We ran B3LYP on RhAl16Cu15Te16S16 (P1) (remark: the magnetic order is undecided) and found that its magnetic moment per atom is 0.03 μ_B/atom.

When Th2BaS4 (Cmcm) is calculated with r2SCAN, the E_f is -2.23 eV per atom.

When the Al5Ga2Ti2(001) surface (I4/mmm) is calculated with the study of adsorption in HSE06 (starting from r²SCAN's structures), the hybrid-DFT (HSE06) adsorption energy for *Cl is -0.92 eV.

Experimentally, LaCrO3 (Pnma) has an ordered moment of 2.5 μB (orthorhombic perovskite, for Cr, neutron diffraction). When orthorhombic perovskite lanthanum chromium oxide is calculated with r2SCAN, the maximum on-site magnetic moment is 2.33 μ_B, the net magnetization is 0.00 T and the E(lowest non-FM order) − E(FM) is -80 meV per magnetic atom.

We ran r2SCAN on Lu2C (P-3m1) (remark: the magnetic order is undecided) and found that its maximum on-site magnetic moment is 0.02 μ_B, its net magnetization is 0.04 T and its magnitude of the spin polarisation P at the Fermi energy is 46 %.

When the neutral zinc vacancy (VZn) in Zn2PtNb4 (Cmmm) (μ_Zn at the Zn-rich limit) is calculated with r2SCAN, the defect formation energy is 2.42 eV.

We ran r²SCANh on Mg2Li4GeSi3Te4S8 (P1) and found that its magnetic moment per atom is 0.00 μ_B/atom.

We ran r²SCAN+rVV10 on AlP (P63mc) and found that its rigidity modulus is 50 GPa and its elastic modulus (E) is 128 GPa.